Computed values

When monoclinic HgAlInSe2Te2 (space group C2) is calculated with HSE06 hybrid DFT, the calculated bandgap energy is 1.63 eV.

We ran r2SCAN meta-GGA on Ni4Ag (space group I4/m) and found that its calculated bandgap energy is 0.00 eV.

We ran GW (G0W0 from r2SCAN) on C12H24N2S2 (space group P-1) (at 1.5 GPa) and found that its calculated bandgap energy is 4.28 eV.

When tetragonal ordered AuCd0.5Zn0.5 (space group P4/mmm) (relaxed from Cmmm) is calculated with LDA (VWN), the calculated bandgap energy is 0.00 eV.

When tetragonal TaMnRh2 (space group P4/mmm) is calculated with r2SCAN meta-GGA, the calculated bandgap energy is 0.00 eV.

When rhombohedral Ag2Au5 (space group R-3m) is calculated with AM05, the calculated bandgap energy is 0.00 eV.

When trigonal ordered Mg0.5Cd0.25Zn0.25O (space group P3m1) (biaxially strained by +1.2% in the (0001) plane) is calculated with GGA-PBEsol, the calculated bandgap energy is 0.77 eV.

When cubic Ba2RuZnO6 (space group Fm-3m) is calculated with PBEsol+DMFT (remark: not the ground state), the calculated bandgap energy is 0.00 eV.